Calculated properties

* CuPS (space group Pnma), (010) facet: r²SCAN surface energy 0.56 J/m2
* PtTe₈ (space group R3̄), (112̄0) facet: r2SCAN+rVV10 surface energy 0.34 J/m2